compound & system & theory & remark & E_vac(P+ face) − E_vac(P− face) [eV] \\
\hline
(0001) slab in vacuum with 7 cation layers cleaved from bulk wurtzite GaN (space group P6_3mc) & 2×2 cell, with 3 × (OH⁻ added on the positive face and H⁺ added on the negative face) per 35 Å² cell & LDA on r2SCAN+rVV10 geometries & not checked against measurements; sensitive to the arrangement of H & 0.94 \\
freestanding (101)-oriented ZrO2 thin film 8 cation layers thick, cut from the ferroelectric orthorhombic Pca2_1 phase & polar axis c, with 1 × (3 O replaced by 2 N) on each face per 37 Å² cell, faces named by its polarization as cut & LDA on r2SCAN+rVV10 geometries & not checked against measurements; the film left that phase as it relaxed, and what it became depends on the search & 0.01 \\